SrAg5Al7 in Imm2
functional: DFT-r2SCAN
CIELAB lightness L*: 85
a* coordinate in CIELAB color space: 0.00
b* value: 0.00
C* (CIELAB color): 0.00

Y3HfNi8 in R3m
functional: DFT-r2SCAN
(ρλ)_max (worst transport axis): 22.3 ×10⁻¹⁶ Ω m²

La2Nb2N3 in C2/m
functional: DFT-r2SCAN
remark: metallic, and in good metals electrons carry most of the heat
B/G: 1.76
longitudinal sound velocity: 5.74 km/s
vt: 3.26 km/s
vm: 3.63 km/s
Debye temperature θD: 425 K
minimum lattice thermal conductivity: 1.1 W/(m·K)

tetragonal Nb5Ge3
functional: DFT-r2SCAN
n(Nb 4d) per atom summed over filled states: 4.3
occupied Nb 4d band centre relative to EF: -2.33 eV
n(Ge 4s) per atom summed over filled states: 1.2
occupied Ge 4s band centre relative to EF: -9.54 eV
n(Ge 4p) per atom summed over filled states: 2.8
occupied Ge 4p band centre relative to EF: -3.69 eV

CsTm(SeO3)Cl2 in P2_1/c
functional: DFT-r2SCAN
B0: 27 GPa

CaAgBiF6 in P4_2nm
functional: r²SCAN + SOC
r2SCAN gap with SOC: 3.11 eV

Ba2CaTe3 in P-3m1
functional: r²SCAN+rVV10
n(Ba 5p) per atom summed over filled states: 6.0
barycentre of the filled part of the Ba 5p band referenced to the valence band edge Ev: -12.67 eV
n(Te 5s) per atom summed over filled states: 1.9
barycentre of the filled part of the Te 5s band referenced to the valence band edge Ev: -9.57 eV
n(Te 5p) per atom summed over filled states: 5.4
barycentre of the filled part of the Te 5p band referenced to the valence band edge Ev: -1.22 eV

YNiGa in P63/mmc
functional: DFT-r2SCAN
B0: 94 GPa

Na9O2Br3 in P-3m1
functional: DFT-r2SCAN
E(VB) − E(VB−1): 2.41 eV

Pr2Pd2In in P4/mbm
functional: DFT-r2SCAN
bare intraband plasma frequency ħω_p: 3.56 eV
smallest eigenvalue of the unscreened plasma frequency tensor: 3.38 eV
first (lowest) plasmon energy: 10.45 eV
LSPR quality factor −ε′/ε″ (λ = 633 nm): 0.08
solar absorptance of an opaque sample: 42 %
light transmittance τv of a 10 nm layer: 31 %

SrMnGe2S6 in C2/c
functional: r²SCAN+rVV10
barycentre of the filled part of the S 3p band referenced to the valence band edge Ev: -2.19 eV

Cs2CuBr3 in C2/c
functional: r²SCAN+rVV10
electric field gradient Vzz at Cs: 5.42 ×10²¹ V/m²
asymmetry parameter of the electric field gradient at Cs: 0.14
size of the Cs NMR quadrupolar coupling CQ: 0.450 MHz
frequency of the uppermost Cs NQR line: 0.096 MHz
electric field gradient Vzz at Cu: 10.9 ×10²¹ V/m²
asymmetry parameter of the electric field gradient at Cu: 0.05

PbZrO4 in I41/a
functional: DFT-r2SCAN
⟨q_Bader⟩(Pb): 2.15 e
⟨q_Bader⟩(Zr): 2.72 e
⟨q_Bader⟩(O): -1.22 e

HfPdAuZn in F-43m, Au-197 Mossbauer data
functional: DFT-r2SCAN
quadrupolar splitting for Au: 0.00 mm/s

TiSe in P-6m2
functional: DFT-r2SCAN
ratio of absorption cross-section to particle volume for a small sphere suspended in water at wavelengths of 400 to 700 nm: 15 μm²/μm³
ratio of absorption cross-section to particle volume for a small sphere suspended in water at wavelengths of 700 to 1350 nm: 4.4 μm²/μm³

K2Pt(IO3)6 in R-3
functional: DFT-r2SCAN
density-of-states mass of conduction electrons: 21 m₀
conduction-band effective DOS at 300 K: 2.5e+21 cm⁻³
energy separation to the next conduction band: 0.00 eV
hole eff. mass: 6.5 m₀
hole density-of-states effective mass: 12 m₀
effective density of states for holes at T = 300 K: 1e+21 cm⁻³